## monoclinic ordered GaP0.5Sb0.5 (Cm), (0 1 0) facet, 4.1 Å thick film
PBEsol+D3(BJ) results
ionization potential (IP): 5.07 eV

## monoclinic In2Al5P4Sb3 (Cm), neutral P-on-Sb antisite defect (next to 3 Al and 1 In), 70-atom supercell
hybrid DFT (HSE06) results
calculated max. energy gap near E_F: 1.069 eV
calculated E_gap (HOMO-LUMO): 1.069 eV

## Mg4CdBeS3Te3 (Cm)
DFT (r2SCAN) results
remark: doubtful
directionally averaged hole effective mass (harmonic mean): 0.678 m0

## orthorhombic VWAsP (Pmn2_1), (0 1 0) facet, 5.7 Å thick film
DFT (r2SCAN) results
average nearest-neighbor distance ⟨d_NN⟩: 2.450 Å
film thickness (nucleus to nucleus): 4.879 Å
shortest interatomic contact: 2.348 Å

## Mn2As (F-43m), (110) surface, 3.9 Å film
HISS results
remark: doubtful
work function Φ: 3.69 eV

## Nb2BGe (P63/mmc), Si substituting for Ge, 1 in 8
DFT (r2SCAN) results
remark: doubtful
substitution energy E_sub: 0.00 eV

## tetragonal MnRh3Zn4 (P4/mmm), neutral Mn-on-Zn antisite defect (next to 8 Rh and 6 Zn), 32-atom supercell, referenced to the pure elements
DFT (PBEsol) results
defect formation energy: 0.37 eV

## trigonal Nb2WMoC4 (P3m1), (11-20) facet, 4.4 Å thick film
DFT (PBEsol) results
mean density of states in a window of roughly ±0.2 eV centred on E_F: 0.645 states/eV per atom

## orthorhombic YSc3BiTe3 (Amm2)
DFT (PBEsol) results
bulk modulus B: 68 GPa

## orthorhombic SrInP (Pnma), (1 0 0) facet, 3.7 Å thick film
DFT-LDA results
ionization potential (IP): 3.57 eV

## cubic ordered HfSi0.75Ge0.25 (Pm-3m)
DFT (r2SCAN) results
bulk modulus B: 124 GPa

## CoNi3Al2 (P4mm), neutral Co vacancy, 24-atom cell
DFT (PBEsol) results
mean outward relaxation of the nearest neighbours around the defect: -0.110 Å
largest atomic shift in the host crystal: 0.229 Å

## tetragonal K2Li2SSe (P4mm), substitutional P impurity at the S site, 1 of 4 replaced
HISS results
calculated max. energy gap near E_F: 1.733 eV
calculated E_gap (HOMO-LUMO): 1.509 eV
net spin magnetisation per cell: 1 Bohr magnetons
maximum local spin moment: 0.526 Bohr magnetons

## monoclinic SrIr5Zn7 (C2), substitutional Au impurity at the Zn site (next to 5 Ir, 1 Sr and 4 Zn), 1 of 14 replaced
DFT (PBEsol) results
mean density of states in a window of roughly ±0.4 eV centred on E_F: 0.605 states/eV per atom

## monoclinic KLiZnTe2 (C2/m)
SevenNet-l3i5+D3(BJ) (machine-learned potential) results
volume per atom: 28.6 A^3/atom

## delafossite copper gallium oxide, substitutional Nb impurity at the Ga site, 14.3% Nb substitution
MS1 results
remark: doubtful: differences from other cells or methods may come from unequal k-meshes, smearings or other settings
maximum local spin moment: 1.313 Bohr magnetons

## Ge8SeS3Te4, nanosheet
hybrid DFT (HSE06) results
remark: doubtful
ionization potential (IP): 4.37 eV

## orthorhombic In2AlNP2 (Imm2)
DFT (PBEsol) results
ΔH_f: -0.23 eV atom⁻¹

## hexagonal Bi2Si3O9 (P6_3/m), substitutional In impurity at the Si site, 1 of 6 replaced
hybrid DFT (HSE06) results
calculated max. energy gap near E_F: 4.711 eV
calculated E_gap (HOMO-LUMO): 0.000 eV

## trigonal HgGeSe (P3m1), substitutional Cd impurity at the Hg site, 1 of 9 replaced
hybrid DFT (HSE06) results
mean density of states in a window of roughly ±0.4 eV centred on E_F: 0.164 states/eV per atom

## tetragonal HfNi2B2 (I4/mmm)
TASK results
mean density of states in a window of roughly ±0.4 eV centred on E_F: 0.483 states/eV per atom

## B1 chromium nitride, (0 0 1) facet, 4.1 Å thick film
DFT (PBEsol) results
remark: not the ground state; doubtful
mean density of states in a window of roughly ±0.2 eV centred on E_F: 1.145 states/eV per atom
maximum local spin moment: 1.302 Bohr magnetons

## orthorhombic SrSnO3 (Pnma), (001) surface, 8.6 Å film
HSE12s results
calculated electronic band gap: 3.16 eV
lab value: bulk SrSnO3 (Pnma): band gap 3.93 eV

## tetragonal YFe2SiP (I4mm), substitutional Pt impurity at the Fe site, 1 of 10 replaced
PET-OMat-S (machine-learned potential) results
substitution energy E_sub: -0.37 eV

## monoclinic Rb2KTlBr4 (P2/m), neutral Rb monovacancy (site 1 of 2), 32-atom supercell
DFT (r2SCAN) results
mean outward relaxation of the nearest neighbours around the defect: 0.254 Å
largest atomic shift in the host crystal: 0.344 Å

## nine-layer rhombohedral barium ruthenate, substitutional Pb impurity at the Ru site (site 2 of 2), 1 of 6 replaced
DFT (r2SCAN) results
mean density of states in a window of roughly ±0.4 eV centred on E_F: 0.626 states/eV per atom

## rhombohedral HgGaSbTe (R3m), (11-20) facet, 6.6 Å thick film
hybrid DFT (HSE06) results
conduction band minimum below the vacuum level: 4.35 eV

## monoclinic ordered InAs0.5Sb0.5 (C2/m)
hybrid DFT (HSE06) results
remark: doubtful: it includes the strain energy of another functional's geometry
ΔH_f: -0.04 eV atom⁻¹

## tetragonal Tl5Se2I (I4/mcm), neutral Se monovacancy, 32-atom supercell
DFT (r2SCAN) results
calculated max. energy gap near E_F: 0.686 eV
calculated E_gap (HOMO-LUMO): 0.151 eV

## tetragonal SrY4Rh5 (P4/mmm)
hybrid DFT (HSE06) results
calculated electronic band gap: 0.00 eV

## trigonal Y3PtAuAgIn3 (P3), neutral In-on-Y antisite defect, 27-atom supercell, referenced to the pure elements
DFT (r2SCAN) results
defect formation energy: 2.11 eV

## CaLaAsSe (R3m), (11-20) surface, 12.8 Å film
hybrid DFT (HSE06) results
calculated electronic band gap: 1.25 eV